DFT results

* Ga2AlBAs4 (space group Cm), neutral Al-on-B antisite, 48-atom cell, from the pure elements: MACE-MPA-0 (machine-learned potential) E_form -2.03 eV
* monoclinic Ta2Nb4C3 (space group Cm), neutral Va(Nb) defect (site 3 of 4), 27-atom cell, from the pure elements: PET-OMat-S (machine-learned potential) E_form 4.28 eV
* trigonal HfTiN (space group P3m1), neutral Va(Hf) defect, 27-atom cell, from the pure elements: PET-MAD-S 1.6 (machine-learned potential) E_form 3.32 eV
* tetragonal NaBa4CuC2O10 (space group I-42m), neutral Va(C) defect, 36-atom cell, from the pure elements: MS-B86bl (remark: doubtful: it includes the strain energy of another functional's geometry) E_form 6.21 eV
* tetragonal Ti3V3C5N (space group P4/mmm), neutral Va(V) defect (next to 6 C), 48-atom cell, from the pure elements: r2SCAN+D3(BJ)-ATM (remark: doubtful: it includes the strain energy of another functional's geometry) E_form 6.03 eV
* tetragonal IrIn8O8 (space group I4/mmm), neutral Ir(In) defect (site 1 of 2), 34-atom cell, from the pure elements: PBEsol E_form 4.19 eV
* trigonal HgZn5Se3Te3 (space group P3m1), neutral Te(i) defect, 36-atom cell, from the pure elements: BEEF-vdW (remark: doubtful: it includes the strain energy of another functional's geometry) E_form 2.59 eV
* cubic Ti2NbSn (space group Fm-3m), neutral Ti(Sn) defect, 32-atom cell, from the pure elements: r2SCAN-L (remark: doubtful: it includes the strain energy of another functional's geometry) E_form 1.28 eV
* tetragonal MgRh2PdB (space group P4/mmm), neutral Pd(Rh) defect, 30-atom cell, from the pure elements: HSE06 (remark: doubtful: it includes the strain energy of another functional's geometry) E_form -0.56 eV
* monoclinic MgCdZn3O5 (space group Cm), neutral Mg(i) defect, 30-atom cell, from the pure elements: SevenNet-l3i5+D3(BJ) (machine-learned potential) (remark: doubtful) E_form 0.17 eV
* HfZrTiPdNi3As4 (space group P1), neutral As vacancy (7-fold site), 33-atom cell, from the pure elements: r2SCAN+rVV10 E_form 4.02 eV
* trigonal Zr3Ta3Al2C4 (space group P3m1), neutral Va(Zr) defect (site 1 of 3), 36-atom cell, from the pure elements: r2SCAN+SOC E_form 5.09 eV